Computed values

The reaction Si2H6(g) → Si2H5* + H* (dissociative adsorption) at neighbouring atoms of two dimers in one row (bare Si and bare Si) on bare Si(001)-2×1 surface (lateral cell area of 2.36 nm²) was studied in transition-state theory on r2SCAN+rVV10 (remark: this method missed its lab check on barriers), where its decadic logarithm of the rate per available site in 1/s, from the gas phase over the barrier, at 1 Torr and 400 °C equals 4.4, its decadic logarithm of the rate per available site in 1/s, from the gas phase over the barrier, at 1 Torr and 600 °C equals 3.6, its decadic logarithm of the rate per available site in 1/s, from the gas phase over the barrier, at 1 Torr and 800 °C equals 3.2, its decadic logarithm of the rate per available site in 1/s, from the gas phase over the barrier, at 1 Torr and 1000 °C equals 2.9, its log10 k (s⁻¹) for barrier crossing from the adsorbed state, 400 °C equals 10.8 and its log10 k (s⁻¹) for barrier crossing from the adsorbed state, 600 °C equals 10.9.

The etch step (*O)2SiF(OH) + HF(g) → (*O)2SiF2 + H2O(g) (HF replacing OH) on hydroxylated α-quartz SiO2(0001) (9.7 geminal silanols/nm²) (1.44 nm² slab model) was studied in transition-state theory on RPBE//r2SCAN+rVV10 (remark: r2SCAN+rVV10 missed its lab check on barriers), where its log base 10 of the number of barrier crossings per second per open site from the gas at 25 °C and 1 Torr equals -13.2, its log base 10 of the number of barrier crossings per second per open site from the gas at 250 °C and 1 Torr equals -6.7, its log base 10 of the number of barrier crossings per second per open site from the gas at 600 °C and 1 Torr equals -3.2, its log₁₀ of the surface reaction rate constant k (s⁻¹) from the adsorbed state at 25 °C equals -7.2 and its log₁₀ of the surface reaction rate constant k (s⁻¹) from the adsorbed state at 250 °C equals 1.1.